First-principles data

HSE06 predicts that tetragonal (P42/nmc) HfO2 with Ca on 6.25% of the cation sites and W on 6.25% of the cation sites (stress-free, one quasi-random Hf28Ca2W2O64 cell) (remark: not checked against measurements; the tetragonal cell is distorted, and is tetragonal only on average) has a shortest lattice parameter of the pseudocubic cell of 5.077 Å, a median of the three pseudocubic lattice parameters of 5.088 Å and a long-axis lattice parameter of the pseudocubic cell of 5.291 Å.